Calculated properties

| Crystal | Symmetry | Case | Theory | Result |
|---|---|---|---|---|
| RuSi | Pm-3m | H at an interstitial site, lowest-energy site, H coordinated by 2 Ru and 2 Si | DFT (r2SCAN) | shortest hydrogen-ruthenium distance 1.68 Å; shortest hydrogen-silicon distance 1.82 Å; distance between the H atom and the closest Ru site of the perfect lattice 1.61 Å |
| H-doped asymmetric (10 -6 -4 1)/(8 -6 -2 -9) grain boundary (70°) in hcp Ru | - | lowest arrangement found, 1.99 solute atoms per nm² | DFT (r2SCAN) | shortest hydrogen-ruthenium distance 1.82 Å; mean Bader charge on solute H -0.23 e; mean Voronoi cell volume of solute H 10.4 Å^3 |
| AlRu | Pm-3m | bound H–vacancy pair, with the vacancy on the Al site,, H coordination: 1 Ru + 1 Al, one Ru relocated (Ru site → Al site) | DFT (r2SCAN) | shortest hydrogen-ruthenium distance 1.65 Å; shortest hydrogen-aluminum distance 2.14 Å; H–vacancy distance (vacancy on the nearest ideal Ru site) 1.29 Å |
| RuTi | Pm-3m | H at an interstitial site, lowest-energy site, H coordinated by 2 Ru and 2 Ti | DFT (r2SCAN) | shortest hydrogen-ruthenium distance 1.69 Å; shortest hydrogen-titanium distance 1.97 Å; distance between the H atom and the closest Ru site of the perfect lattice 1.59 Å |